DFT results

MgC2(001) in I4/mmm, no. 139, 14.1 Å film by SCAN -> calculated min. direct gap 2.807 eV
Ta4N5(001) in I4/m, no. 87, 4.3 Å film by DFT-r2SCAN -> γ_surf 1.5 J m-2